DFT results

| Compound | Space group | Case | Functional | Remark | Mean defect scattering rate of 0.5 THz phonons [ns⁻¹] |
|---|---|---|---|---|---|
| rhombohedral GaInZnO₄ | R3m | P-for-Ga substitution (P_Ga), ordered model, q = +2, n_def = 1×10²⁰ cm⁻³, without phonon-carrier scattering | HSE06 (partly with r2SCAN force constants) + T-matrix and Boltzmann transport | the same calculation in r2SCAN missed its lab check on dopants that give free carriers; the defect's scattering is probably a little low; the real, disordered material conducts heat much less well | 0.020 |